Computed values

formula & space group & system & theory & remark & result \\
\hline
SrFeAlSe4 & P4/nbm & at 1 GPa & PBEsol & - & magnetic moment per atom 0.67 μB per atom \\
monoclinic ordered ScInSe$_{1.5}$Te$_{1.5}$ & Pm, #6 & at 4 gigapascals & r2SCAN & - & crystal density 6.338 g cm⁻³; mean NN distance 2.772 Å; mean bond length between the In site and its 6 nearest neighbours 3.121 Å \\
tetragonal Ir$_2$Mo$_5$Ti & P$\bar{4}$m2, #115 & uniaxial strain ε = +1.5% along [100] & vdW-DF-C09 & - & density of states N(E) averaged over approximately E$_F$ ± 0.2 eV 1.040 states/eV per atom \\
La3Ni2N6 & I4/mmm & at 3 GPa & r2SCAN & doubtful: the average over energy may be far from the value at the Fermi level itself, and can even change the other way & density of states N(E) averaged over approximately E$_F$ ± 0.4 eV 0.535 states/eV per atom \\
tetragonal NiCo$_6$Ru & P4/mmm, #123 & - & SevenNet-0 (machine-learned potential) & without LO-TO splitting & top zone-centre optical mode 226 cm-1 \\
tetragonal ZnSnPbSe$_3$ & I4mm, #107 & at 1 gigapascals & r2SCAN & doubtful: the average over energy may be far from the value at the Fermi level itself, and can even change the other way & density of states N(E) averaged over approximately E$_F$ ± 0.2 eV 0.093 states/eV per atom \\
YAl3O6 & R-3 & - & HSE12s & - & computed minimum direct band gap 7.411 eV; directionally averaged hole effective mass (harmonic mean) 1.308 mₑ \\
C6H8Cl6Cu2N4 & P-1 & -2.4% biaxial strain in the (001) plane, other dimensions held & r²SCAN+D4 & not the ground state & max. atomic spin moment m$_s$ 0.580 Bohr magnetons \\
trigonal MgGeF$_6$ & P$\bar{3}$1c, #163 & keeping the MgTiF$_6$ lattice & MN12-SX & - & computed E$_{gap}$ 8.29 eV \\
orthorhombic WTiO$_5$ & Pmc2$_1$, #26 & uniaxial strain ε = +1.5% along [100] & PBEsol & - & maximum first-shell bond length around oxygen 1.885 Å; mean transverse strain ε$_{trans}$ -0.295 % \\
hexagonal MnSTe & P$\bar{6}$m2, #187 & - & LDA & not the ground state & density of states N(E) averaged over approximately E$_F$ ± 0.2 eV 0.896 states/eV per atom; spin polarization around the Fermi energy -31.79 %; max. atomic spin moment m$_s$ 2.978 Bohr magnetons \\
tetragonal Cs$_2$TeO$_2$F$_4$ & I4/mmm, #139 & - & HSE06 & doubtful: the cell's symmetry or starting geometry may have kept it from a lower structure & K$_0$ 15 GPa \\